First-principles data

At the HSE06 level, a Ge dangling bond back-bonded to three Ge atoms near the GeO2/Ge(110) interface (interface 2, 0.7 Å on the Ge side, Fermi level at the Ge valence-band top, referenced to H2 molecules) (remark: one site in one model; not checked against measurements) shows an E_f from the H-passivated site, q = +1 of 1.00 eV, an E_f from the H-passivated site, q = 0 of 0.77 eV and an E_f from the H-passivated site, q = -1 of 0.91 eV.